Calculated properties

Q: What does r2SCAN+rVV10 give for bis(diethylamino)silane adsorbed on amorphous SiO2 surface with an OH density of 4.1 nm⁻² (in-plane cell area 1.45 nm²) (remark: not checked against measurements; one patch of a glass that a learned potential made; the reference surface relaxed to a lower form; the slab has a lower form)?
A: The molecular adsorption energy (negative if bound) is -1.17 eV.

Q: What does ωB97M-V//r2SCAN+rVV10 give for tetrakis(dimethylamido)molybdenum adsorbed on amorphous Si3N4 with 4.3 NH2 and 4.3 NH per nm² (1.16 nm² cell) (remark: not checked against measurements; one patch of a glass that a learned potential made; the reference surface relaxed to a lower form; the slab has a lower form)?
A: The molecular adsorption energy (negative if bound) is -0.95 eV.

Task: estimate the rev-vdW-DF2//r2SCAN+rVV10 result for bis(ethylcyclopentadienyl)ruthenium adsorbed on a full inhibitor layer of benzotriazole (bound by benzotriazole → C6H5N3*; 1.9 per nm²), less one molecule per cell, on clean Ru(0001) (in-plane cell area 1.57 nm²) (remark: not checked against measurements).
Answer: molecular adsorption energy (negative if bound) -1.06 eV

Task: estimate the optB88-vdW//r2SCAN+rVV10 result for HfCl4 adsorbed on a full inhibitor layer of C6H6 (bound by C6H6 → C6H5* + ½ H2; 2.7 per nm²) on clean W(110) (in-plane cell area 1.48 nm²) (remark: not checked against measurements).
Answer: molecular adsorption energy (negative if bound) -0.68 eV